First-principles data

With r2SCAN ΔSCF on r2SCAN+rVV10 geometries, we obtain for a surface Ni atom (bonded to 4 Si, and to Cl and Mo of the adsorbate; 0.4 Å above the adsorbate-free surface's top heavy atom) beside intact adsorbed MoO2Cl2 on bare, unpassivated NiSi(010) (space group No. 62, Pnma setting, b shortest) (coverage 0.89 per nm²) (remark: its lab check passed, but had no case like this; the thin slab distorts; the surface is metastable, as it has a lower form; its calibration, in a metal, may not carry over) a core-level Ni 2p3/2 binding energy (from the Fermi level, calibrated to one measured line) of 852.90 eV. Calculations on gaseous BH(NH2)2 (name: diaminoborane) with CCSD(T)//ωB97X-D3(BJ) yield a vertical ionization energy of 9.48 eV. Calculations on the substitutional-interstitial Al-H pair (Al on the Ru site) in Ru (P63/mmc, hexagonal) (96-site supercell, 2.02 Å apart, sharing 4 host neighbours, H beside 5 Ru) with PBEsol on rescaled r2SCAN geometries (remark: not checked against measurements) yield a binding energy (positive if they attract) of -0.051 eV. With r2SCAN meta-GGA, we obtain for an O atom (bonded to 2 Ga and 1 Zn; 3.46 Å from the defect) at an O vacancy holding two H (charge 0; as two H on metals; the missing O was bonded to 3 Ga; nearest metals Ga at 1.8 Å, Ga at 2.0 Å, Ga at 2.4 Å, Ga at 2.8 Å and Zn at 3.2 Å) in amorphous InGaZnO_x (In/Ga/Zn molar ratio 1/4/1) (remark: such values missed their lab check; a learned potential made the glass) a quadrupole coupling C_Q of ¹⁷O of 4.98 MHz and a field-gradient asymmetry η of 0.14. With scalar-relativistic r2SCAN, we obtain for a two-atom system of uncharged N and Pd in free space (lowest electronic state found, relative to the separate atoms) (remark: not checked against measurements) an interaction energy (0.15 Å apart) of 10555.2 eV, an interaction energy (0.2 Å apart) of 6185.5 eV, an interaction energy (0.25 Å apart) of 3868.7 eV, an interaction energy (0.3 Å apart) of 2523.8 eV, an interaction energy (0.35 Å apart) of 1717.1 eV and an interaction energy (0.4 Å apart) of 1215.4 eV. Calculations on the gas-phase reaction Zr(SiH3)(OMe)3 → Zr(OMe)3 + SiH3 with PBE0-D3(BJ) (remark: not checked against measurements) yield a bond dissociation enthalpy at 298 K of 252.6 kJ/mol and a reaction entropy at 298 K and 1 bar of 161 J/(mol K). Calculations on the reaction O-H* + HfCp2Cl2 → O-Hf(C5H5)Cl2* + CpH (HfCp2Cl2 = dichlorobis(cyclopentadienyl)hafnium) at a full inhibitor layer of acetic acid (bound by AcOH + OH* → C2H3O2* + H2O; 6.7 per nm²), less one molecule per cell, on amorphous HfO2 with 6.7 OH/nm² (1.19 nm² cell) with rev-vdW-DF2//r2SCAN+rVV10 (remark: not checked against measurements; a surface atom is drawn up, over an unknown barrier; one patch of a glass that a learned potential made) yield a reaction energy (from the separated reactants to the adsorbed products) of -0.76 eV and a reaction energy (from the separated reactants to the separated products) of -0.38 eV. Calculations on the reaction Si2H6(g) → SiH3* + SiH3* (dissociative adsorption; the two halves go to facing atoms of two dimer rows) at whichever two nearby dimer atoms give the lowest path (bare Si and bare Si) on clean Si(001)-2×1, calculated in a cell of four dimers (1.18 nm² cell) with HSE06-D3(BJ)//r2SCAN+rVV10 (remark: r2SCAN+rVV10 missed its lab check on barriers; a spin crossing wasn't calculated; a state with two lone dangling bonds may have a lower, spin-polarized form) yield an activation barrier (from the adsorbed state) of 0.43 eV, a transition-state energy (relative to the separated reactants) of -0.40 eV and an overall barrier (largest rise from any state to a later one) of 0.43 eV. Calculations on gaseous CF2I (name: difluoroiodomethyl radical) with ωB97X-D3(BJ) yield a harmonic wavenumber (mode 1 of 6 in ascending order) of 273 cm-1, a harmonic wavenumber (mode 2 of 6 in ascending order) of 288 cm-1, a harmonic wavenumber (mode 3 of 6 in ascending order) of 544 cm-1, a harmonic wavenumber (mode 4 of 6 in ascending order) of 642 cm-1, a harmonic wavenumber (mode 5 of 6 in ascending order) of 1176 cm-1 and a harmonic wavenumber (mode 6 of 6 in ascending order) of 1221 cm-1. With HSE06 hybrid DFT, we obtain for polar o-Hf0.5Zr0.5O2 with 3.12% of the cations replaced by Ba and 1.56% of the O sites left vacant as compensation (stress-free, one quasi-random Zr16Hf15BaO63 cell, single domain, axis 1 the long one and 3 along the polarization as counted from fluorite) (remark: not checked against measurements) a piezoelectric constant e33 of -1.32 C/m², a piezoelectric constant e31 of -1.95 C/m², a piezoelectric constant e32 of -1.73 C/m², a piezoelectric constant e15 of -0.35 C/m² and a piezoelectric constant e24 of 0.50 C/m². Calculations on a W interstitial defect (W_i) in alpha-TeO2 with DD-RSH-CAM (remark: this charge state isn't settled) yield a distance from the W atom to its nearest neighbour, O (charge +5) of 1.75 Å, a distance from the W atom to its nearest neighbour, O (charge +4) of 1.73 Å, a distance from the W atom to its nearest neighbour, O (charge +3) of 1.80 Å and a distance from the W atom to its nearest neighbour, O (charge 0) of 1.78 Å. Calculations on the vacancy-F pair (VO–FO) in alpha-Al2O3 (charge 0, spin 1/2, about C1 symmetry, nucleus: Al with 4 O at 1.84 to 1.97 Å and 1 F at 2.07 Å, 2.62 Å from the atom with the most spin) with r2SCAN on HSE06 geometries yield a net spin on the atom (in its Voronoi cell) of 0.233 electrons. With optB88-vdW//rev-vdW-DF2, we obtain for a layer of CO adsorbed on the silicon/titanium-terminated (131) face of TiSi2 in the C54 structure (indexed with a < b < c) (1.11 nm² cell) (remark: not checked against measurements) a mean adsorption energy per adsorbate (negative if bound) (12.7 per nm²) of -0.97 eV. With HSE06 on r2SCAN+rVV10 geometries, we obtain for a 5-layer stack of BN in Ab Ca Bc Cb Ba stacking (sites lettered from the bottom, anions in capitals) (remark: not checked against measurements) a computed band gap of 5.56 eV. Calculations on a two-atom system of uncharged Be and Os in free space (lowest electronic state found, head-on collision, by centre-of-mass energy) with scalar-relativistic Hartree-Fock (remark: not checked against measurements) yield a distance of closest approach (at 300 eV) of 0.584 Å, a distance of closest approach (at 1000 eV) of 0.3898 Å and a distance of closest approach (at 3000 eV) of 0.2493 Å. Calculations on bulk Si (Fd-3m) containing B_Si defects at a site fraction of 0.781% (3.9×10²⁰ cm⁻³) (periodic array of neutral dopants, at the undoped r2SCAN lattice, no spin-orbit coupling) with r2SCAN meta-GGA (remark: not checked against measurements) yield a Fermi level below the valence band edge of 0.164 eV and a Fermi level below the conduction band edge of 0.932 eV.